1. bare RuAl(110), surface Ru atom (bonded to 6 Al and 4 Ru, and to Si of the adsorbate; 0.1 Å above the adsorbate-free surface's top heavy atom; one of 2 alike) beside intact adsorbed SiCl2, coverage 1.00 per nm²: PBEsol ΔSCF on r2SCAN+rVV10 geometries (remark: its lab check passed, but had no case like this; its calibration, in a metal, may not carry over; at best metastable, as a reacted form is lower) BE(Ru 3d5/2) relative to the Fermi edge with single-line experimental calibration 278.77 eV
2. Ru(0001), with a quarter layer of O in hcp hollows (2×2), surface Ru atom (bonded to 9 Ru, and to F of the adsorbate; 1.2 Å below the adsorbate-free surface's top heavy atom) beside intact adsorbed TaF5, coverage 0.99 per nm²: r2SCAN ΔSCF on r2SCAN+rVV10 geometries (remark: its lab check passed, but had no case like this) BE(Ru 3d5/2) relative to the Fermi edge with single-line experimental calibration 279.69 eV, ΔBE(Ru 3d5/2) vs. the substrate peak -0.30 eV, initial-state term of ΔE_B(Ru 3d5/2) relative to the substrate line -0.26 eV, relaxation contribution to the Ru 3d5/2 chemical shift with respect to the substrate peak -0.04 eV